First-principles data

DD-PBE0 on HSE06 geometries run on tetragonal SrTiO3 (I4/mcm), Tc on Ti's site, charge +2, spin 1/2, about C1 symmetry, nucleus: Tc with 6 O at 1.82 to 1.98 Å, part of the defect and with the most spin (remark: transition-metal guests' couplings missed their lab check; some of the distortion may be the host's own; the orbital term is left out, and may be large) finished: ⁹⁹Tc dipolar hyperfine constant b (A∥ = a + 2b) = -129 MHz